Computed values

We ran r2SCAN ΔSCF on a nearest-neighbor Ca_Ga–Al_Ga pair in α-GaN (charge -1, atom: Ca with 4 N at 2.22 to 2.24 Å, part of the defect) (remark: such values missed their lab check, which had only other elements) and found that its core-level Ca 2p binding-energy shift (relative to Ca on Ga's site at charge -1) is 0.04 eV, its initial-state part of the Ca 2p shift (relative to Ca on Ga's site at charge -1) is 0.04 eV and its final-state (screening) part of the Ca 2p shift (relative to Ca on Ga's site at charge -1) is 0.00 eV.
We ran r2SCAN ΔSCF on a nearest-neighbor V_Sb–Si_Sb pair in zinc-blende GaSb (charge +2, atom: Ga with 1 Si at 2.39 Å and 2 Sb at 2.64 Å, 2.4 Å from the defect) (remark: such values missed their lab check, which had only other elements; one k-point can split like atoms by about 0.3 eV; less sure, as charge may have moved towards the hole) and found that its core-level Ga 2p binding-energy shift (relative to the perfect crystal) is 0.47 eV and its final-state (screening) part of the Ga 2p shift (relative to the perfect crystal) is -0.12 eV.
We ran r2SCAN+rVV10 on a C atom (bonded to 2 H, N and C; one of 6 alike) of intact adsorbed Ta(NtBu)(NEt2)3 on bare Ir(111) (coverage 0.63 per nm²) and found that its shortest bond length C-H is 1.09 Å, its longest bond length C-H is 1.11 Å, its bond length C-N is 1.49 Å, its bond length C-C is 1.52 Å and its height above the adsorbate-free surface's top heavy atom is 2.9 Å.
When the point defect Nb_Mg in rutile MgF2 [P4_2/mnm, #136] (at the chemical-potential limit giving the lowest formation energy, Δμ(Nb) = 0 eV, Δμ(Mg) = -3.05 eV (elemental references)) is calculated with r2SCAN with HSE06 band edges (remark: the defect may not keep this charge in a larger cell; not checked against measurements), the formation energy with Fermi level at valence band top (charge -1) is 12.45 eV.
When NiAl deposition on Al-terminated NiAl(100) by thermal ALD with alternating exposures to first Ni(CH2CHCH2)2 and then AlH3(N(CH3)3) (doses: 10 Pa for 2 s then 100 Pa for 10 s, with 5 s purges) is calculated with a mean-field microkinetic model on r2SCAN+rVV10//rev-vdW-DF2 (worse than guessing on published processes) (remark: this model missed its lab check; growth from the precursor alone may be false; the model has no sink for the precursor's carbon, so any that stays limits growth; saturation is unsure, as dense layers rebuild the surface; the cycles deposit an excess of the co-reactant's metal, with solid C favoured; the co-reactant alone keeps depositing its own metal), the net Al growth per cycle (200 °C) is 1400 atoms/nm² and the net Ni growth per cycle (200 °C) is 0.00 atoms/nm².
We ran rev-vdW-DF2 on dmap adsorbed on Al-terminated θ-CuAl2(001) precovered with 10.9 O per nm² (1.83 nm² cell, dmap: 1-dimethylamino-2-propoxide) (remark: this method missed its lab check on clean surfaces; the surface itself rearranges; the layer has a lower arrangement that the search missed) and found that its formation energy (against CH4(g), H2O(g), NH3(g) and H2(g)) is 1.59 eV.
When Ga on Si's site next to interstitial O in zinc-blende SiGe [F-43m] (an ordered alloy, charge -1, atom: Ge with 1 O at 1.82 Å, 2 Si at 2.36 to 2.37 Å and 1 Ga at 2.39 Å, 1.8 Å from the defect) is calculated with r2SCAN ΔSCF (remark: such values missed their lab check; one k-point can split like atoms by about 0.3 eV; it made Ge-O's shifts about four times too small), the core-level Ge 2p binding-energy shift (relative to the perfect crystal) is -0.28 eV.
We ran rev-vdW-DF2 on the band of the Mo-N stretch of N bonded to Mo and Si (mixed with the Si-N stretch of N bonded to Mo and Si; twist of NH2 bonded to two Si; one mode per cell) at the reacting site before the step N-MoCl4* + NH3 → N-MoCl3(NH2)* + HCl (earlier: MoCl5 binds at N-H and loses Cl as HCl; one surface proton had also moved) on NH2/NH-terminated β-Si3N4(0001) (6.0 NH2 nm⁻², 6.0 NH nm⁻²) (slab model with a cell area of 1.5 nm²) and found that its mean length of the stretching bonds is 1.737 Å.
When a nearest-neighbor V_Al–Be_Al pair in w-AlN (charge -1, spin 3/2, about Cs symmetry, nucleus: Al with 4 N at 1.87 to 1.89 Å, 5.02 Å from the atom with the most spin) is calculated with DD-PBE0 on HSE06 geometries (remark: a state with opposed spins is lower; the ground state is unsure; the isotropic part lacks core polarization), the isotropic ²⁷Al hyperfine coupling a is -8.12 MHz and the axial ²⁷Al hyperfine coupling b (A∥ = a + 2b) is 0.43 MHz.
When an O vacancy with added N near the interface of amorphous HfO2 on amorphous In2O3 (2.0 Å into the amorphous HfO2 from interface 1) is calculated with r2SCAN (remark: one site in one model; a lower state of another sort isn't counted; a lower structure may be missing; the passivant doesn't stay bonded at the defect; includes a wider rearrangement of the stack; not checked against measurements), the binding energy (positive if bound) relative to a free N atom (Fermi level at the VBM of amorphous In2O3) is 5.44 eV.
We ran HSE06 on r2SCAN geometries on an O atom (bonded to 1 In and 3 Zn; 3.28 Å from the defect) (the lower in coupling of 2 such) at an O vacancy with one H 3.7 Å away (charge -1; as H on metal; the missing O was bonded to 4 Zn; the metals nearest to the vacant site are Zn at 1.3 Å, Zn at 1.7 Å, Zn at 1.7 Å, Zn at 2.8 Å and In at 3.3 Å) in amorphous In-Zn mixed oxide with a molar In-to-Zn ratio of 1:3 (remark: such values missed their lab check; a learned potential made the glass; it may ionize in a larger cell; metals trap two of the electrons, and in HSE06 such forms are almost never as stable as charge +1; includes a lasting rearrangement of the glass) and found that its quadrupole coupling C_Q of ¹⁷O is -3.12 MHz.
When the recoil ejection of OH from the surface of amorphous SiO2 with OSiMe3 and OH coverages of 2.1 and 2.1 nm⁻² respectively (OH launched as a whole with 8.33 eV along the outward normal, its O having 1 bond to surface Si and lying 4.09 Å below the outermost atom, 1.45 nm² surface cell, T = 0 K, single trajectory) is calculated with r2SCAN molecular dynamics (remark: may be off, as the trajectory didn't conserve energy well; a learned potential made the glass), the rise of the OH (at 200.13 fs) is 3.51 Å, the rise of the OH (at 288.63 fs) is 4.00 Å, the rise of the OH (at 366.63 fs) is 4.50 Å, the rise of the OH (at 428.13 fs) is 5.00 Å, the rise of the OH (at 486.63 fs) is 5.51 Å and the rise of the OH (at 557.13 fs) is 6.00 Å.